First-principles data

| Formula | Symmetry | Method | Remark | Result |
|---|---|---|---|---|
| O3 Sr1 V1 | P2<sub>1</sub>/m, no. 11 | HSE06 | - | high-frequency dielectric constant ε<sub>∞</sub> 3.54; refractive index n 1.88; birefringence magnitude 0.242; sub-gap reflectivity R 0.094; high-frequency polarizability α<sub>∞</sub> 8.29 Å³ per formula unit |
| Mn1 Na2 O4 Si1 | Pc, no. 7 | HSE06 | - | high-frequency dielectric constant ε<sub>∞</sub> 2.57; refractive index n 1.60; birefringence magnitude 0.021; sub-gap reflectivity R 0.054; high-frequency polarizability α<sub>∞</sub> 8.59 Å³ per formula unit |
| Al3 C3 Sc1 | P6<sub>3</sub>/mmc, no. 194 | r²SCAN | - | high-frequency dielectric constant ε<sub>∞</sub> 9.90; ε<sub>0</sub> − ε<sub>∞</sub> 123; refractive index n 3.15; birefringence magnitude 0.155; sub-gap reflectivity R 0.268; high-frequency polarizability α<sub>∞</sub> 14.5 Å³ per formula unit |
| Ge1 In2 S4 | C2/m, no. 12 | r²SCAN | has imaginary modes | high-frequency dielectric constant ε<sub>∞</sub> 10.2; refractive index n 3.19; birefringence magnitude 0.407; sub-gap reflectivity R 0.273; high-frequency polarizability α<sub>∞</sub> 28.2 Å³ per formula unit; highest LO frequency of the IR-active modes 309 1/cm |